First-principles data

GGA-PBEsol run on rock salt YTe (#225) finished: formation energy from the elements = -1.4 eV/atom
AMSET without the carriers' screening of phonons (r²SCAN's bands fitted to HSE06's, with spin-orbit coupling) run on ordered ZnSe₀.₂₅S₀.₇₅ (#25), temperature: 600, bands: hse06, carriers: holes, doping: 19 finished: S (AMSET, p = 10¹⁹ cm⁻³, T = 600 K) = 391 uV/K, peak thermoelectric power factor (PF) for holes calculated with AMSET at 600 K = 6.8 μW/(cm K²), peak thermoelectric power factor (PF) for holes along the most favorable axis calculated with AMSET at 600 K = 10.5 μW/(cm K²), p-type power factor anisotropy at 600 K (AMSET, best-axis peak over worst-axis value at the same doping) = 3.5, figure of merit zT at 600 K and optimal hole doping, using an assumed value of κ_l = 0.30